Crystal, Symmetry, System, Theory, Result
AuMg3, "P-3c1, no. 165", -, r²SCAN, formation enthalpy -0.43 eV atom⁻¹
Cr2CoIr, P4/mmm, 193Ir Mössbauer spectrum, r²SCAN, δ(Ir) relative to metallic Ir 1.54 mm/s
GeHfV, "P4/nmm, no. 129", -, r²SCAN, rigidity modulus 84.8 GPa; modulus of elasticity in tension 213 GPa; negative ratio of transverse to axial strain 0.26; mass density 10.1 g/cc; incompressibility K 147 GPa; universal elastic anisotropy (AU) 2.4
Bi2Pd3S2, "C2/m, no. 12", -, r²SCAN, formation enthalpy -0.38 eV atom⁻¹